Computed values

Compound	System	Theory	Remark	Result
thermal ALD of Ni on Ni(111) from NiCp(NO), then N2O	doses: 10 Pa for 2 s then 100 Pa for 10 s, with 5 s purges	a mean-field microkinetic model on r²SCAN+rVV10//rev-vdW-DF2 (worse than guessing on published processes)	this model missed its lab check; the model has no sink for the precursor's carbon, so any that stays limits growth; no growth of Ni, with solid C favoured; that may be false, as this functional puts deposition too far uphill	net per-cycle Ni growth at 100 °C 0.0060 atoms/nm²; net per-cycle Ni growth at 200 °C 0.00 atoms/nm²
NiSi thermal ALD on Ni/Si-terminated NiSi(111) using Ni(allyl)Cp followed by SiH₂I₂	doses: 10 Pa for 2 s then 100 Pa for 10 s, with 5 s purges	a mean-field microkinetic model on rev-vdW-DF2 (worse than guessing on published processes)	this model missed its lab check; the model has no sink for the precursor's carbon, so any that stays limits growth; some by-products' volatility is assumed; no growth of NiSi, with solid C favoured; that may be false, as this functional puts deposition too far uphill; not yet steady	net per-cycle Ni growth at 200 °C 0.028 atoms/nm²; net per-cycle Si growth at 200 °C 0.028 atoms/nm²
thermal ALD of Ni2Si on Ni-terminated δ-Ni2Si(100) (axes b < a < c) from Ni(CH2CHCH2)2, then SiH3CH3	doses: 10 Pa for 2 s then 100 Pa for 10 s, with 5 s purges	a mean-field microkinetic model on r²SCAN+rVV10//rev-vdW-DF2 (worse than guessing on published processes)	this model missed its lab check; growth from the precursor alone may be false; the precursor already loosens a ligand as it lands; the model has no sink for the precursor's carbon, so any that stays limits growth; saturation is unsure, as dense layers rebuild the surface; unlimited, CVD-like growth from an endless supply of gas, off the film's composition, with solid C favoured; the amount may depend on the film's assumed reach	net per-cycle Ni growth at 300 °C 350 atoms/nm²; net per-cycle Si growth at 300 °C 700 atoms/nm²